DFT results

LaGdRh₂Sn₄ (space group Amm2) by r2SCAN -> volume 24.3 Å³ per atom
CaPt₂B (space group P6₂22) by PBE -> volume 16.6 Å³ per atom
RbSrLaI₆ (space group P312) by r²SCAN+rVV10 -> volume 52.0 Å³ per atom
HfTiCr2Ge2 (space group P-62m) by r2SCAN -> volume 15.8 Å³ per atom
BaCr₃O₆ (space group C2/m) by r2SCAN -> volume 13.7 Å³ per atom
Hf₃Cd (space group Pm3̄n) by r2SCAN -> volume 21.3 Å³ per atom
La3Eu2Pb3 (space group P63/mcm) by r2SCAN -> volume 35.5 Å³ per atom
FeCo3B (space group Cmcm) by PBE -> volume 9.9 Å³ per atom